crystal	case	functional	remark	¹¹⁵In quadrupolar coupling constant C_Q [MHz]
amorphous In-Ga oxide (In:Ga = 2:1)	In atom (bonded to 5 O; to 6 O without the defect; 3.33 Å from the defect) at an O vacancy (charge +2; the missing O was bonded to 3 In; nearest metals In at 1.8 Å, In at 2.1 Å, In at 2.5 Å, In at 3.3 Å and Ga at 3.3 Å)	HSE06 on r2SCAN geometries	such values missed their lab check, which had only other elements; a learned potential made the glass; includes a lasting rearrangement of the glass	-187
amorphous InGaO_x (In/Ga = 1/2)	In atom (bonded to 6 O; to 5 O without the defect; 3.29 Å from the defect) at interstitial H (charge -1; as a hydroxyl; nearest metals Ga at 2.3 Å, Ga at 2.4 Å, Ga at 2.6 Å, Ga at 3.0 Å and In at 3.3 Å)	HSE06 on r2SCAN geometries	such values missed their lab check, which had only other elements; a learned potential made the glass; metals trap two of the electrons, and in HSE06 such forms are almost never as stable as charge +1	-227